{"formula": "PtS (101) (P42/mmc)/SrO2 (001) (I4/mmm) heterointerface", "xc": "r2SCAN+rVV10 with HSE06 band edges", "hole barrier from PtS into SrO2 [eV]": 2.33, "electron barrier from SrO2 into PtS [eV]": -0.812}
{"formula": "InAs1−xSbx (x = 0.8125)/InxAl1−xSb (x = 0.875) heterojunction on a (001) InP0.125Sb0.875 substrate", "xc": "HSE06 + SOC", "remark": "a layer has next to no gap", "electron barrier from InAs0.1875Sb0.8125 into In0.875Al0.125Sb [eV]": 0.370, "hole barrier from InAs0.1875Sb0.8125 into In0.875Al0.125Sb [eV]": -0.0364, "theoretical band gap of InAs0.1875Sb0.8125 [eV]": -0.0218, "theoretical band gap of In0.875Al0.125Sb [eV]": 0.312}
{"formula": "WSe2 (0001) (P63/mmc)/TlAgTe (001) (Pnma) heterointerface", "xc": "r2SCAN+rVV10 with HSE06 band edges", "hole barrier from WSe2 into TlAgTe [eV]": -0.510, "electron barrier from TlAgTe into WSe2 [eV]": 0.0260}
{"formula": "SrZnF4 (112) (I41/a) on top of Ge (111) (Fd-3m), lattice match 2", "xc": "r2SCAN+rVV10", "interfacial work of separation [J/m²]": 0.948, "minimum distance across the interface d_min [angstrom]": 1.84, "dipole-induced potential shift at the interface [eV]": 0.103}